DFT results

Crystal, Symmetry, System, Theory, Remark, Result
clean Si(001)-2×1, -, "band of the bend of CH bonded to three Si (2 modes per cell) at the reacting site after the step PH3(g) → PH2* + H* (at the two atoms of one dimer (bare Si and bare C)), 2.4 nm² cell", rev-vdW-DF2, the product may have lower forms, harmonic wavenumber (intensity-weighted mean) 933 cm-1
HfAl, Cmcm, aluminum-on-hafnium-site plus hafnium monovacancy pair, r²SCAN, not checked against measurements; its lowest form is Al vacancy plus 2 × Al on Hf's site; a lower path may exist, migration volume (along c) 7.1 Å³; Vineyard attempt frequency (along c) 1.5 THz; magnitude of the saddle's imaginary frequency (along c) 1.6 THz